{"formula": "Ga2SeS", "case": "2D sheet, +1.5% in-plane biaxial strain", "xc": "HSE06@PBE", "remark": "doubtful", "electron affinity χ [eV]": 3.5}
{"formula": "titanium tribromide", "case": "2D sheet, uniaxial Δa/a_0 = +0.75%, with a the shortest lattice vector", "xc": "r²SCAN", "electron affinity χ [eV]": 5.1}
{"formula": "W2S3Se", "case": "2D sheet, +2% in-plane biaxial strain", "xc": "optB88-vdW", "remark": "doubtful", "electron affinity χ [eV]": 4.6}
{"formula": "indium monoselenide", "case": "2D sheet", "xc": "GGA-PBE", "electron affinity χ [eV]": 3.8}
{"formula": "Ti3SnS8", "case": "sheet, on the lattice of Zr3SnS8", "xc": "HSEsol", "electron affinity χ [eV]": 6.6}
{"formula": "Ge4SSeTe2", "case": "2D sheet", "xc": "rev-vdW-DF2", "remark": "doubtful", "electron affinity χ [eV]": 3.9}
{"formula": "HfZrSn2Se8", "case": "sheet", "xc": "GGA-PBEsol", "electron affinity χ [eV]": 5.2}
{"formula": "aluminum nitride", "case": "2D sheet", "xc": "GGA-PBEsol", "electron affinity χ [eV]": 2.4}